Computed values

We ran MACE-MPA-0 (machine-learned potential) on CsMgF3 in Pm-3m (-3% uniaxial strain along [111]) and found that its energy difference ΔE with respect to the unstrained lattice is 4.918 meV atom⁻¹ and its uniaxial stress σ (positive in tension) is -3.483 GPa. When ordered Ta0.2Nb0.8N in R-3m is calculated with PET-OMAD-S (machine-learned potential), the volume is 10.5 A^3/atom. We ran GW (G₀W₀@LDA) on MgCl2 in P42/mnm ((001) in-plane biaxial strain of -2%) and found that its computed VBM–CBM gap is 7.18 eV. In the lab, unstrained MgCl2 (R-3m) shows a band gap of 9.2 eV. We ran rigid-ion Morse (force field) on ordered Sn0.75Ge0.25O2 in I-42m (+2.4% biaxial strain parallel to (001), zero out-of-plane strain) and found that its energy difference ΔE with respect to the unstrained lattice is 21.64 meV atom⁻¹ and its average of the two in-plane principal stresses (tension taken as positive) is 12.18 GPa. When B2 RuAl ((111) in-plane biaxial strain of +1.5%) is calculated with DFT-PBEsol (remark: without LO-TO splitting), the highest phonon wavenumber at q = 0 (without LO–TO splitting) is 333 cm^-1. When MgFeCr4O8 in Imm2 is calculated with DFT-PBEsol (remark: doubtful: it includes the strain energy of another functional's geometry), the ΔH_f is -1.98 eV per atom. When Ba2BeO3 in Cmce is calculated with MACE-MPA-0 (machine-learned potential), the B_0 is 80 GPa. When CsKMgSe2 in P-4m2 (1.5 GPa) is calculated with DFT (LDA), the electron effective mass is 0.31 m₀. When Pb2Si6C7Ge in P3m1 ((0001) in-plane biaxial strain of -2.4%) is calculated with rev-vdW-DF2, the lattice parameter along the a axis is 3.141 angstrom, the mass density is 5.807 g/cm³, the average nearest-neighbor distance ⟨d_NN⟩ is 1.986 angstrom, the shortest bond length from C to its first coordination sphere is 1.841 angstrom and the longest C–X distance (X = first-shell neighbor) is 2.319 angstrom. When ScAl3O6 in R3 (-1.5% biaxial strain parallel to (0001), zero out-of-plane strain) is calculated with rigid-ion Morse (force field), the energy difference ΔE with respect to the unstrained lattice is 8.441 meV atom⁻¹ and the average of the two in-plane principal stresses (tension taken as positive) is -10.10 GPa. We ran DFT-PBEsol on MgZnSi2O6 in R3 and found that its elastic stiffness constant C33 is 321.6 GPa, its elastic stiffness constant C44 is 64.61 GPa, its ν_H is 0.282, its aggregate compressional wave velocity V_P is 8.606 km s⁻¹, its shear sound speed (polycrystalline) is 4.738 km s⁻¹ and its Debye temperature from elastic constants is 758.0 K. When CaPbHfTiO6 in I-4 (-1% biaxial strain in the (110) plane) is calculated with DFT-PBE, the volume is 12.7 A^3/atom.